Simulation summary

r2SCAN+SOC gives Na3AlP2 (Ibam) a calculated minimum direct energy gap of 2.172 eV.